{"formula": "Pd2InF8", "sg": "C2/m, No. 12", "xc": "HISS", "mean density of states in a window of roughly ±0.4 eV centred on EF [states/eV per atom]": 0.103}
{"formula": "Hf2Nb2In", "sg": "I4/mmm, No. 139", "xc": "r2SCAN+SOC", "mean density of states in a window of roughly ±0.2 eV centred on EF [states/eV per atom]": 0.843}
{"formula": "Zr2Pt2AlSb", "sg": "I-42d, No. 122", "xc": "HSE06 hybrid DFT", "remark": "without LO-TO splitting", "highest phonon wavenumber at q = 0 (without LO–TO splitting) [cm⁻¹]": 312}
{"formula": "BaBeSbH", "sg": "P3m1, No. 156", "case": "in the unit cell of SrBeSbH", "xc": "r2SCAN meta-GGA", "lowest zone-centre optic mode frequency (negative when imaginary) [cm⁻¹]": 129.0, "average electronic part of the relative permittivity": 9.360, "directionally averaged long-wavelength refractive index": 3.059, "birefringence n∥ − n⊥ relative to the optic axis": -0.268}
{"formula": "CuAu2In4", "sg": "R-3m, No. 166", "xc": "PET-OMat-S (machine-learned potential)", "E_f [eV/atom]": -0.17}
{"formula": "Ga2AlN3", "sg": "P3m1", "case": "+2% uniaxial strain along [0001]", "xc": "r2SCAN meta-GGA", "lattice parameter along the a axis [Å]": 3.144, "c [Å]": 7.881, "mass per unit volume [g/cm³]": 5.132, "mean nearest-neighbour (NN) spacing [Å]": 1.927, "shortest N–neighbor distance in the first coordination shell [Å]": 1.905, "d_max from N to its first coordination shell [Å]": 1.987}
{"formula": "Ba2BeN2", "sg": "I4/mmm, No. 139", "case": "+1.5% strain along the [100] axis, no transverse cell relaxation", "xc": "PBEsol+D3(BJ)", "energy difference ΔE with respect to the unstrained lattice [meV/atom]": 1.461, "σ_uniaxial (tensile > 0) [GPa]": 1.612}
{"formula": "CuIn2AsS2", "sg": "I-4m2, No. 119", "xc": "PET-OMAD-S (machine-learned potential)", "E_f [eV/atom]": -0.38}
{"formula": "LiLu2RuO6", "sg": "P2_1/c, No. 14", "case": "in the unit cell of LiLa2RuO6", "xc": "SOGGA", "maximum local spin moment [Bohr magnetons]": 1.970}
{"formula": "MgScZnGa", "sg": "Pmmm, No. 47", "xc": "HISS", "theoretical band gap [eV]": 0.00}
{"formula": "Sr3VO4", "sg": "P2/c, No. 13", "xc": "HSE06 hybrid DFT", "remark": "without LO-TO splitting", "highest phonon wavenumber at q = 0 (without LO–TO splitting) [cm⁻¹]": 486}
{"formula": "Ga3AlP4", "sg": "Pmm2", "xc": "DFT (PBEsol)", "E_f [eV/atom]": -0.45}